Simulation summary

Crystal, Space group, Functional, Remark, Enthalpy of mixing ΔH_mix from the P-3m1 end members Ta2C and Zr2C [meV/atom]
Ta3Zr5C4, Cm, r2SCAN+SOC, doubtful: the cell and its end members may not have kept one structure, 57.60